Calculated properties

a shorted Hf0.5Zr0.5O2-based FeCAP (Pca21 phase, (111) orientation) with Rh(111) electrodes (6 cation planes thick, ordered alloy, fcc Rh strained to fit the film, abrupt single-domain model, polarization counted from cubic fluorite, with 1/2 H added for each outermost cation at its top interface, polarized away from the top interface) was studied in PBEsol on r2SCAN+rVV10 geometries (remark: not checked against measurements), where its shift of the top interface's electron barrier from the stoichiometric interface's equals 0.10 eV.

a parallel-plate capacitor of wurtzite-type Al0.67Sc0.33N(0001) with both Mo(110) plates grounded (8 cation planes thick, ordered alloy with zigzag chains of the rarer cation, bcc Mo strained to fit the film, abrupt single-domain model, with 1 N removed and 1 O added for each outermost cation at its top interface, polarized toward the top interface) was studied in PBEsol on r2SCAN+rVV10 geometries (remark: not checked against measurements), where its shift of the top interface's electron barrier from the stoichiometric interface's equals -0.51 eV.

an orthorhombic (Pca2_1) Hf0.5Zr0.5O2(001) ferroelectric capacitor with Ti-terminated TiN(111) electrodes at zero bias (single-domain ordered alloy with 8 cation layers, abrupt contacts to rock-salt TiN strained to the film's lattice, zero of polarization at cubic fluorite, polarized toward the top contact, where 1/2 N is added per outermost cation) was studied in r2SCAN+rVV10 (remark: not checked against measurements; a band edge is near the Fermi level in r2SCAN+rVV10, so carriers may spill into the film; electrons in the film probably pin an interface's barrier; the reference film became distorted at an interface), where its shift of the top interface's electron barrier from the stoichiometric interface's equals -0.14 eV.

Within TASK on r2SCAN+rVV10 geometries, a parallel-plate capacitor of wurtzite-type AlN(0001) with both Pt(111) plates grounded (8 cation planes thick, fcc Pt strained to fit the film, single domain, with 1/3 O added for each outermost cation at its top interface, polarized away from the top interface) (remark: not checked against measurements; an electrode reconstructed; an interface reacted; an electrode reconstructed in the reference capacitor) is found to have a shift of the top interface's electron barrier from the stoichiometric interface's of -0.16 eV.

a shorted Hf0.5Zr0.5O2-based FeCAP (Pca21 phase, (111) orientation) with Ir(111) electrodes (6 cation planes thick, ordered alloy, fcc Ir strained to fit the film, abrupt single-domain model, polarization counted from cubic fluorite, with 1/2 N added for each outermost cation at its top interface, polarized away from the top interface) was studied in r2SCAN+rVV10 (remark: not checked against measurements), where its shift of the top interface's electron barrier from the stoichiometric interface's equals 0.69 eV.

Within r2SCAN+rVV10, a shorted Hf0.5Zr0.5O2-based FeCAP (Pca21 phase, (111) orientation) with Pt(111) electrodes (6 cation planes thick, ordered alloy, fcc Pt strained to fit the film, abrupt single-domain model, polarization counted from cubic fluorite, with 1/2 O removed for each outermost cation at its top interface, polarized away from the top interface) (remark: not checked against measurements; an electrode reconstructed in the reference capacitor) is found to have a shift of the top interface's electron barrier from the stoichiometric interface's of -0.29 eV.

Within PBEsol on r2SCAN+rVV10 geometries, a RuAl(110)/Pca2_1-Hf0.5Zr0.5O2(001)/RuAl(110) heterostructure under short-circuit boundary conditions (film 8 cation planes thick, ordered alloy, RuAl (CsCl type) coherently strained to the film, abrupt single-domain model, polarization relative to cubic fluorite, top interface with 1/2 F added per outermost cation, polarized toward the top interface) (remark: not checked against measurements) is found to have a shift of the top interface's electron barrier from the stoichiometric interface's of 0.44 eV.

Within PBEsol on r2SCAN+rVV10 geometries, an orthorhombic (Pca2_1) Hf0.5Zr0.5O2(001) ferroelectric capacitor with O-terminated IrO2(100) electrodes at zero bias (8 cation planes thick, ordered alloy, rutile IrO2 strained to fit the film, abrupt single-domain model, polarization counted from cubic fluorite, with 1/2 N added for each outermost cation at its top interface, polarized toward the top interface) (remark: not checked against measurements; the reference film became distorted at an interface) is found to have a shift of the top interface's electron barrier from the stoichiometric interface's of 0.88 eV.

Within TASK on r2SCAN+rVV10 geometries, a shorted capacitor of polar (Pca21) ZrO2 (001) between Mo(110) electrodes (8 cation planes thick, bcc Mo strained to fit the film, abrupt single-domain model, polarization counted from cubic fluorite, with 1 O added for each outermost cation at its top interface, polarized away from the top interface) (remark: not checked against measurements) is found to have a shift of the top interface's electron barrier from the stoichiometric interface's of 0.37 eV.

Within RPBE on r2SCAN+rVV10 geometries, a shorted capacitor of polar (Pca21) ZrO2 (001) between Ti-ended TiN(111) electrodes (8 cation planes thick, rock-salt TiN strained to fit the film, abrupt single-domain model, polarization counted from cubic fluorite, with 1/2 N added for each outermost cation at its top interface, polarized toward the top interface) (remark: not checked against measurements; a band edge is near the Fermi level in r2SCAN+rVV10, so carriers may spill into the film in the reference capacitor; electrons in the film probably pin an interface's barrier in the reference capacitor) is found to have a shift of the top interface's electron barrier from the stoichiometric interface's of 0.21 eV.

a T-phase (P4mm) BaTiO3 (001) layer between two grounded Pt (001) contacts (17 cation monolayers, BaO terminal planes, fcc Pt electrodes at the film's in-plane lattice, atomically sharp monodomain model, top-interface terminating cations all swapped for La, P↓ (away from the top interface)) was studied in r2SCAN+rVV10 (remark: not checked against measurements), where its shift of the top interface's electron barrier from the stoichiometric interface's equals 0.41 eV.

an orthorhombic (Pca2_1) Hf0.5Zr0.5O2(001) ferroelectric capacitor with Ta-terminated TaN(111) electrodes at zero bias (8 cation planes thick, ordered alloy, rock-salt TaN strained to fit the film, abrupt single-domain model, polarization counted from cubic fluorite, with 1 O removed for each outermost cation at its top interface, polarized toward the top interface) was studied in LDA on r2SCAN+rVV10 geometries (remark: not checked against measurements; an electrode reconstructed; an electrode reconstructed in the reference capacitor), where its shift of the top interface's electron barrier from the stoichiometric interface's equals -1.15 eV.

a shorted capacitor of polar (Pca21) HfO2 (111) between Ru(0001) electrodes (6 cation planes thick, hcp Ru strained to fit the film, abrupt single-domain model, polarization counted from cubic fluorite, with 1/2 O removed for each outermost cation at its top interface, polarized toward the top interface) was studied in r2SCAN+rVV10 (remark: not checked against measurements), where its shift of the top interface's electron barrier from the stoichiometric interface's equals -0.49 eV.

(111)-oriented polar orthorhombic Hf0.5Zr0.5O2 (space group Pca2_1) between short-circuited (0001)-oriented ruthenium electrodes (6 cation planes thick, ordered alloy, hcp Ru strained to fit the film, abrupt single-domain model, polarization counted from cubic fluorite, with Sr in place of all the outermost cations and 1 O removed for each outermost cation at its top interface, polarized toward the top interface) was studied in PBEsol on r2SCAN+rVV10 geometries (remark: not checked against measurements; rough, as the potential in the film isn't linear), where its shift of the top interface's electron barrier from the stoichiometric interface's equals 0.67 eV.

Within r2SCAN+rVV10, a shorted parallel-plate capacitor made of (0001)-oriented WZ Al0.67Sc0.33N and (111)-oriented, titanium-terminated TiN electrodes (8 cation planes thick, ordered alloy with zigzag chains of the rarer cation, rock-salt TiN strained to fit the film, single domain, with Ga in place of all the outermost cations at its top interface, polarized away from the top interface) (remark: not checked against measurements; the electrode is strained by up to 5.6%; an interface reacted; carriers spilled into the film in r2SCAN+rVV10, so barriers and fields reflect a pinned band edge, not the interface) is found to have a shift of the top interface's electron barrier from the stoichiometric interface's of -1.50 eV.

a shorted capacitor of wurtzite AlN (0001) between Ti-ended TiN(111) electrodes (8 cation planes thick, rock-salt TiN strained to fit the film, abrupt single-domain model, with 2/3 N added for each outermost cation at its top interface, polarized toward the top interface) was studied in PBEsol on r2SCAN+rVV10 geometries (remark: not checked against measurements; sensitive to spin in the reference capacitor), where its shift of the top interface's electron barrier from the stoichiometric interface's equals 0.48 eV.

Within PBEsol on r2SCAN+rVV10 geometries, (001)-oriented polar orthorhombic Hf0.5Zr0.5O2 (space group Pca2_1) between short-circuited (110)-oriented tungsten electrodes (8 cation planes thick, ordered alloy, bcc W strained to fit the film, abrupt single-domain model, polarization counted from cubic fluorite, with Mo in place of all the outermost cations and 1 O added for each outermost cation at its top interface, polarized away from the top interface) (remark: not checked against measurements; sensitive to spin) is found to have a shift of the top interface's electron barrier from the stoichiometric interface's of 0.61 eV.